DFT results

When monoclinic Ag$_2$CsBrCl$_2$ (P2$_1$/m) is calculated with r2SCAN+rVV10, the V$_{zz}$(Cs) is 3.56 ×10²¹ V/m², the electric field gradient asymmetry η at the cesium nucleus is 0.84, the absolute value of the nuclear quadrupole coupling constant of cesium is 0.295 MHz, the highest ν$_{NQR}$(Cs) is 0.058 MHz, the V$_{zz}$(Ag) is 5.37 ×10²¹ V/m² and the electric field gradient asymmetry η at the silver nucleus is 0.74.

When tetragonal Au$_2$ZrSc (P4/mmm) is calculated with r²SCAN, the V$_{zz}$(Sc) is 1.19 ×10²¹ V/m², the electric field gradient asymmetry η at the scandium nucleus is 0.00, the absolute value of the nuclear quadrupole coupling constant of scandium is 6.31 MHz, the highest ν$_{NQR}$(Sc) is 1.35 MHz, the V$_{zz}$(Zr) is -3.38 ×10²¹ V/m² and the electric field gradient asymmetry η at the zirconium nucleus is 0.00.